gallium(III) arsenide, complex formed by a Si dopant on an As site and a Ga-on-As antisite defect (Si_As–Ga_As), charge +1, spin 1, about Cs symmetry, nucleus: As with 4 Ga at 2.43 to 2.47 Å, 4.03 Å from the atom with the most spin, mean of 2 alike; DD-PBE0 on HSE06 geometries (remark: the ground state is unsure; the isotropic part lacks core polarization); ⁷⁵As isotropic hyperfine coupling constant a_iso: 11.6 MHz; ⁷⁵As dipolar hyperfine coupling A_dip (A∥ = A_iso + 2A_dip): 8.57 MHz